* reaction Ni(CH2CHCH2)(Cp)* → Ni(CH2CHCH)(Cp)* + H* on Ni-terminated δ-Ni2Si(100) (axes b < a < c): harmonic transition-state theory on r2SCAN+rVV10//rev-vdW-DF2 (remark: the same calculation in rev-vdW-DF2 missed its lab check on barriers) base-10 logarithm of the forward reaction rate constant in s⁻¹ at 200 °C 9.6, base-10 logarithm of the forward reaction rate constant in s⁻¹ at 300 °C 10.1, base-10 logarithm of the forward reaction rate constant in s⁻¹ at 400 °C 10.5, log10(k_rev/s⁻¹) at 300 °C, per site at unit coverages 10.1, log10 of the reactive sticking probability at 300 °C 0.0
* CH3CH2CH* -> CH3CH2C* + H* on PtSi(011) with Si termination, in the b < a < c setting: harmonic transition-state theory on RPBE//rev-vdW-DF2 base-10 logarithm of the forward reaction rate constant in s⁻¹ at 200 °C -2.4, base-10 logarithm of the forward reaction rate constant in s⁻¹ at 300 °C 0.3, base-10 logarithm of the forward reaction rate constant in s⁻¹ at 400 °C 2.2
* the reaction SiH2N(CH3)2* → N(CH3)2* + SiH2* on Mo(110): harmonic transition-state theory on RPBE//rev-vdW-DF2 base-10 logarithm of the forward reaction rate constant in s⁻¹ at 200 °C 9.7, base-10 logarithm of the forward reaction rate constant in s⁻¹ at 300 °C 10.4, base-10 logarithm of the forward reaction rate constant in s⁻¹ at 400 °C 10.9, log10(k_rev/s⁻¹) at 300 °C, per site at unit coverages 6.5
* reaction IrO(cod)* → IrO* + cod* on Ir(211), cod: 1,5-cyclooctadiene: harmonic transition-state theory on RPBE//rev-vdW-DF2 base-10 logarithm of the forward reaction rate constant in s⁻¹ at 200 °C 4.1, base-10 logarithm of the forward reaction rate constant in s⁻¹ at 300 °C 5.8, base-10 logarithm of the forward reaction rate constant in s⁻¹ at 400 °C 7.0, log10(k_rev/s⁻¹) at 300 °C, per site at unit coverages -3.1
* CH3C(CH3)O* → CH3C(CH2)O* + H* on N/Ti-terminated TiN(100): harmonic transition-state theory on optB88-vdW//rev-vdW-DF2 (remark: the same calculation in rev-vdW-DF2 missed its lab check on barriers) base-10 logarithm of the forward reaction rate constant in s⁻¹ at 200 °C 3.2, base-10 logarithm of the forward reaction rate constant in s⁻¹ at 300 °C 5.1, base-10 logarithm of the forward reaction rate constant in s⁻¹ at 400 °C 6.4, log10(k_rev/s⁻¹) at 300 °C, per site at unit coverages 3.7, log10 of the reactive sticking probability at 300 °C -3.7
* formation of CO* and OH* from COOH* on (021)-oriented C49-TiSi2 with silicon termination (axis convention a < c < b): harmonic transition-state theory on RPBE//rev-vdW-DF2 base-10 logarithm of the forward reaction rate constant in s⁻¹ at 200 °C 5.7, base-10 logarithm of the forward reaction rate constant in s⁻¹ at 300 °C 7.2, base-10 logarithm of the forward reaction rate constant in s⁻¹ at 400 °C 8.2, log10(k_rev/s⁻¹) at 300 °C, per site at unit coverages -0.5
* the reaction CH3CHC* → CH2CHC* + H* on Si-terminated TaSi2(10-12): harmonic transition-state theory on optB88-vdW//rev-vdW-DF2 (remark: the same calculation in rev-vdW-DF2 missed its lab check on barriers) base-10 logarithm of the forward reaction rate constant in s⁻¹ at 200 °C 4.0, base-10 logarithm of the forward reaction rate constant in s⁻¹ at 300 °C 5.5, base-10 logarithm of the forward reaction rate constant in s⁻¹ at 400 °C 6.6
* RuO(OH)(ads) → RuO2(ads) + H(ads) on the Ru(10-15) surface: harmonic transition-state theory on optB88-vdW//rev-vdW-DF2 (remark: the same calculation in rev-vdW-DF2 missed its lab check on barriers) base-10 logarithm of the forward reaction rate constant in s⁻¹ at 200 °C 6.1, base-10 logarithm of the forward reaction rate constant in s⁻¹ at 300 °C 7.4, base-10 logarithm of the forward reaction rate constant in s⁻¹ at 400 °C 8.2, log10(k_rev/s⁻¹) at 300 °C, per site at unit coverages 4.0
* H loss from SiH3* to give SiH2* and H* on the Si-terminated (210) facet of TiSi (axis convention b < c < a): harmonic transition-state theory on rev-vdW-DF2 (remark: this method missed its lab check on barriers) base-10 logarithm of the forward reaction rate constant in s⁻¹ at 200 °C 11.3, base-10 logarithm of the forward reaction rate constant in s⁻¹ at 300 °C 11.6, base-10 logarithm of the forward reaction rate constant in s⁻¹ at 400 °C 11.9, log10(k_rev/s⁻¹) at 300 °C, per site at unit coverages 11.9
* F atom transfer from adsorbed SiF3N(CH3)2 to the Si-terminated (112) surface of tetragonal MoSi2, leaving SiF2N(CH3)2*: harmonic transition-state theory on RPBE//rev-vdW-DF2 (remark: the reactant is unbound in this method, so this means little) base-10 logarithm of the forward reaction rate constant in s⁻¹ at 200 °C 3.9, base-10 logarithm of the forward reaction rate constant in s⁻¹ at 300 °C 5.2, base-10 logarithm of the forward reaction rate constant in s⁻¹ at 400 °C 6.1
* reaction cyclo[C(CH)CCHCHCH]* → cyclo[CCCHCHCH]* + CH* on Al/Sc-terminated Al3Sc(111): harmonic transition-state theory on RPBE//rev-vdW-DF2 base-10 logarithm of the forward reaction rate constant in s⁻¹ at 200 °C -0.7, base-10 logarithm of the forward reaction rate constant in s⁻¹ at 300 °C 1.6, base-10 logarithm of the forward reaction rate constant in s⁻¹ at 400 °C 3.3, log10(k_rev/s⁻¹) at 300 °C, per site at unit coverages 4.3
* Mo(NH)Cl(ad) → Mo(HCl)N(ad) step on the Mo/N termination of β-Mo2N(001): harmonic transition-state theory on RPBE//rev-vdW-DF2 (remark: a lower path, on which other bonds change too, may exist; a much lower path may exist) base-10 logarithm of the forward reaction rate constant in s⁻¹ at 200 °C -17.3, base-10 logarithm of the forward reaction rate constant in s⁻¹ at 300 °C -11.8, base-10 logarithm of the forward reaction rate constant in s⁻¹ at 400 °C -7.9, log10 of the reverse rate coefficient in s⁻¹ at 300 °C 6.8
* the reaction CH3CC* → CH2CC* + H* on Ni(111): harmonic transition-state theory on optB88-vdW//rev-vdW-DF2 (remark: the same calculation in rev-vdW-DF2 missed its lab check on barriers) base-10 logarithm of the forward reaction rate constant in s⁻¹ at 200 °C 4.8, base-10 logarithm of the forward reaction rate constant in s⁻¹ at 300 °C 6.2, base-10 logarithm of the forward reaction rate constant in s⁻¹ at 400 °C 7.2, log10(k_rev/s⁻¹) at 300 °C, per site at unit coverages 7.7
* reaction Rh(C2H4)(acac)* → Rh(acac)* + C2H4* on Rh(211), acac: acetylacetonate: harmonic transition-state theory on optB88-vdW//rev-vdW-DF2 (remark: the same calculation in rev-vdW-DF2 missed its lab check on barriers) base-10 logarithm of the forward reaction rate constant in s⁻¹ at 200 °C 8.4, base-10 logarithm of the forward reaction rate constant in s⁻¹ at 300 °C 9.0, base-10 logarithm of the forward reaction rate constant in s⁻¹ at 400 °C 9.5, log10(k_rev/s⁻¹) at 300 °C, per site at unit coverages 5.7
* the reaction AlH3Br* + TaBr4* → TaHBr4* + AlH2Br* on Al-terminated Al3Ta(110): harmonic transition-state theory on optB88-vdW//rev-vdW-DF2 (remark: the same calculation in rev-vdW-DF2 missed its lab check on barriers) lg(kf/s⁻¹) at 200 °C, site-normalised, unit coverages 3.2, lg(kf/s⁻¹) at 300 °C, site-normalised, unit coverages 5.0, lg(kf/s⁻¹) at 400 °C, site-normalised, unit coverages 6.2, log10(k_rev/s⁻¹) at 300 °C, per site at unit coverages 6.0
* AlI3(ads) → AlI2(ads) + I(ads) on the Cu(111) surface: harmonic transition-state theory on RPBE//rev-vdW-DF2 (remark: it probably has a faster way to split) base-10 logarithm of the forward reaction rate constant in s⁻¹ at 200 °C 11.4, base-10 logarithm of the forward reaction rate constant in s⁻¹ at 300 °C 11.6, base-10 logarithm of the forward reaction rate constant in s⁻¹ at 400 °C 11.8, log10(k_rev/s⁻¹) at 300 °C, per site at unit coverages 11.3, log10 of the reactive sticking probability at 300 °C 0.0
* reaction AlH(N(CH3)2)* → Al(N(CH3)2)* + H* on Al-terminated θ-CuAl2(001): harmonic transition-state theory on RPBE//rev-vdW-DF2 base-10 logarithm of the forward reaction rate constant in s⁻¹ at 200 °C 3.5, base-10 logarithm of the forward reaction rate constant in s⁻¹ at 300 °C 5.2, base-10 logarithm of the forward reaction rate constant in s⁻¹ at 400 °C 6.3, log10(k_rev/s⁻¹) at 300 °C, per site at unit coverages 8.2
* elementary reaction Ta(CH3O)2N* + H* → Ta(CH3O)N* + CH3OH* on ε-TaN(10-11) with N termination: harmonic transition-state theory on optB88-vdW//rev-vdW-DF2 (remark: the same calculation in rev-vdW-DF2 missed its lab check on barriers; the saddle is only one stage's, and another may be higher; DFT didn't follow the whole path) lg(kf/s⁻¹) at 200 °C, site-normalised, unit coverages -13.2, lg(kf/s⁻¹) at 300 °C, site-normalised, unit coverages -8.5, lg(kf/s⁻¹) at 400 °C, site-normalised, unit coverages -5.1, log10(k_rev/s⁻¹) at 300 °C, per site at unit coverages 8.9
* HCO* → CH* + O* on Co/Si-terminated CoSi2(110): harmonic transition-state theory on r2SCAN+rVV10//rev-vdW-DF2 (remark: the same calculation in rev-vdW-DF2 missed its lab check on barriers) base-10 logarithm of the forward reaction rate constant in s⁻¹ at 200 °C 8.3, base-10 logarithm of the forward reaction rate constant in s⁻¹ at 300 °C 9.1, base-10 logarithm of the forward reaction rate constant in s⁻¹ at 400 °C 9.7, log10(k_rev/s⁻¹) at 300 °C, per site at unit coverages -6.5
* the reaction AlH3Cl* + WO2Cl* → WHO2Cl* + AlH2Cl* on W(110): harmonic transition-state theory on r2SCAN+rVV10//rev-vdW-DF2 (remark: the same calculation in rev-vdW-DF2 missed its lab check on barriers) lg(kf/s⁻¹) at 200 °C, site-normalised, unit coverages 5.9, lg(kf/s⁻¹) at 300 °C, site-normalised, unit coverages 7.0, lg(kf/s⁻¹) at 400 °C, site-normalised, unit coverages 7.8, log10(k_rev/s⁻¹) at 300 °C, per site at unit coverages 10.1
* AlH(CH3)2Cl* → AlH(CH3)2* + Cl* on Al/Ir-terminated IrAl(110): harmonic transition-state theory on RPBE//rev-vdW-DF2 (remark: a bond is so stretched that an adsorbate may be little more than its pieces) base-10 logarithm of the forward reaction rate constant in s⁻¹ at 200 °C 9.0, base-10 logarithm of the forward reaction rate constant in s⁻¹ at 300 °C 9.7, base-10 logarithm of the forward reaction rate constant in s⁻¹ at 400 °C 10.2, log10(k_rev/s⁻¹) at 300 °C, per site at unit coverages 8.7
* the reaction CH2NCH* → CH2* + HCN* on Hf/N-terminated HfN(100): harmonic transition-state theory on rev-vdW-DF2 (remark: this method missed its lab check on barriers; the program warned about an electronic state) base-10 logarithm of the forward reaction rate constant in s⁻¹ at 200 °C 5.3, base-10 logarithm of the forward reaction rate constant in s⁻¹ at 300 °C 6.7, base-10 logarithm of the forward reaction rate constant in s⁻¹ at 400 °C 7.7, log10(k_rev/s⁻¹) at 300 °C, per site at unit coverages 4.6
* the reaction AlH* → Al* + H* on Al-terminated γ-TiAl(110): harmonic transition-state theory on RPBE//rev-vdW-DF2 base-10 logarithm of the forward reaction rate constant in s⁻¹ at 200 °C 2.0, base-10 logarithm of the forward reaction rate constant in s⁻¹ at 300 °C 3.9, base-10 logarithm of the forward reaction rate constant in s⁻¹ at 400 °C 5.2, log10(k_rev/s⁻¹) at 300 °C, per site at unit coverages 6.4
* H transfer to the surface, SiHOC(CH3)(CHC(CH3)(O))* → SiOC(CH3)(CHC(CH3)(O))* + H*, on Co/Si-terminated CoSi(100): harmonic transition-state theory on rev-vdW-DF2 (remark: this method missed its lab check on barriers) base-10 logarithm of the forward reaction rate constant in s⁻¹ at 200 °C 9.6, base-10 logarithm of the forward reaction rate constant in s⁻¹ at 300 °C 10.3, base-10 logarithm of the forward reaction rate constant in s⁻¹ at 400 °C 10.8, log10(k_rev/s⁻¹) at 300 °C, per site at unit coverages 12.1